First-principles data

| formula | case | theory | remark | result |
|---|---|---|---|---|
| bare silicon (001) surface with a 2×1 reconstruction | band of the bend of SiH bonded to three Si (2 modes per cell) at the reacting site after the step Si2H6(g) → Si2H5* + H* (at neighbouring atoms of two dimers in one row (bare Si and bare Ge)), cell covering 2.4 square nanometres | rev-vdW-DF2 | the product may have lower forms | intensity-weighted centroid of the harmonic frequencies 598 cm⁻¹ |
| α-quartz silicon dioxide | Hf-C pair (Hf_Si–C_Si), charge +1, C1 symmetry, local vibrational mode: the 2nd highest of 2 | RPBE at r²SCAN's lattice | its lab check passed, but had no case like this | harmonic frequency ω 1411 cm⁻¹ |